AuAl₇ [Fm3̄m, No. 225]; r2SCAN meta-GGA (remark: doubtful); electronic density of states near the Fermi level (within about 0.4 eV): 0.336 states/eV per atom
Mg₂CdY₃PtCu₂ [Amm2, No. 38]; r2SCAN meta-GGA; electronic density of states near the Fermi level (within about 0.4 eV): 0.796 states/eV per atom; ΔE_mix vs. P6̄2m Mg₃Y₃PtCu₂ and P6̄2m Cd₃Y₃PtCu₂: -8.806 meV/atom
Fe2P-type Pt₂Ge, Pd_Pt defect (10-fold site), 8.33% Pd doping; HSE06 hybrid DFT (remark: doubtful); electronic density of states near the Fermi level (within about 0.4 eV): 0.209 states/eV per atom
MgPd₁₄In [P4/mmm, No. 123], V_Pd× defect (site 2 of 5), 32-atom supercell; DFT (PBEsol); electronic density of states near the Fermi level (within about 0.4 eV): 1.119 states/eV per atom
Ag₂HgSnSe₂Te₂ [Fmm2, No. 42]; vdW-DF-cx; electronic density of states near the Fermi level (within about 0.4 eV): 0.153 states/eV per atom
LaRh₂Cu₄ [I4/mmm, No. 139], Zr_La defect, on 1 of 4 sublattice sites; vdW-DF-C09; electronic density of states near the Fermi level (within about 0.4 eV): 0.774 states/eV per atom
double perovskite Ba₂CdReO₆, Sr_Ba defect, on 1 of 8 sublattice sites; r2SCAN meta-GGA; electronic density of states near the Fermi level (within about 0.4 eV): 0.353 states/eV per atom; spin polarisation in the vicinity of the Fermi level: 91.68 %; net spin magnetic moment per cell: 4 μ_B; maximum spin magnetic moment on a single atom: 0.550 μ_B
Au₉Cu₂Ag [Cmmm, No. 65]; HISS; electronic density of states near the Fermi level (within about 0.4 eV): 0.213 states/eV per atom; ΔE_mix vs. P4/mmm Au₃Cu and P4/mmm Au₃Ag: 15.06 meV/atom